Calculated properties

formula  symmetry  theory  result
BaNiIrZn  R3m  r2SCAN  formation energy -0.24 eV/atom
Pt15AlSn4  P4/mmm  r2SCAN  L* (CIELAB colour) 83; color coordinate a* -2; CIE b* 2; C* value in CIELAB color space 3
Tb4Ni11In20  C2/m  r2SCAN  N_5d(EF) of Tb in states/(eV·Tb atom) 0.50; N_3d(EF) of Ni in states/(eV·Ni atom) 0.49; N_5s(EF) of In in states/(eV·In atom) 0.036; N_5p(EF) of In in states/(eV·In atom) 0.22
BaAu2AlSe4  I222  r²SCAN+rVV10  DOS at EF with SOC 0.32 per eV per atom
TiCuAl2  P4/mmm  r2SCAN  11 component of the elastic stiffness tensor in Voigt notation 214 GPa; 12 component of the elastic stiffness tensor in Voigt notation 85.3 GPa; 13 component of the elastic stiffness tensor in Voigt notation 87.6 GPa; 33 component of the elastic stiffness tensor in Voigt notation 197 GPa; 44 component of the elastic stiffness tensor in Voigt notation 107 GPa; 66 component of the elastic stiffness tensor in Voigt notation 96.2 GPa
Pt3Bi5Te  P2/m  r²SCAN+rVV10  plasma frequency 3.55 eV; square root of the mean-square Fermi velocity 5.75 ×10⁵ m/s; ρλ 24.7 ×10⁻¹⁶ Ω m²; lowest Drude plasma frequency 3.16 eV; ħω_p (max) 4.08 eV; resistivity scaling figure of merit ρλ for the best axis 19.4 ×10⁻¹⁶ Ω m²
Nb3Rh4Pd  Pmma  r2SCAN  average partial charge on niobium by Bader partitioning 1.16 e; average partial charge on rhodium by Bader partitioning -0.76 e; average partial charge on palladium by Bader partitioning -0.47 e
BiSnS2Cl  C2/m  r²SCAN+rVV10  average partial charge on bismuth by Bader partitioning 1.38 e; average partial charge on tin by Bader partitioning 1.21 e; average partial charge on sulfur by Bader partitioning -0.94 e; average partial charge on chlorine by Bader partitioning -0.70 e